Simulation summary

PbSi$_5$N$_8$ [R$\bar{3}$m], (0001) plane strained biaxially by +1.5%
functional: GFN1-xTB (tight binding)
total energy per atom referenced to zero strain: 6.106 meV/atom
half-trace of the in-plane stress tensor (compression negative): 6.558 GPa

TiHfSr$_2$O$_6$ [I4/m]
functional: MACE-MPA-0 (machine-learned potential)
atomic volume: 13.1 Å³/atom